Calculated properties

(SCl3)(BrCl4) in Cm, monoclinic was studied in r²SCAN+D4, where its enthalpy of formation equals -0.19 eV/atom.
Ca2FeClF6 in P4/mmm was studied in PBE with spin-orbit coupling in second variation, where its μ_orb(PBE) of the highest-moment atom equals 0.028 Bohr magnetons.
Tl2MgNiCl6 in P4/mmm was studied in r²SCAN+rVV10, where its site magnetic moment (max.) equals 1.54 Bohr magnetons, its magnetization equals 0.00 T and its energy of the lowest non-ferromagnetic order relative to the ferromagnetic state equals -183 meV per magnetic atom.
Within r²SCAN+rVV10, CsPt2Te3 (cesium platinum telluride) in R-3m, rhombohedral is found to have an enthalpy of formation of -0.68 eV/atom.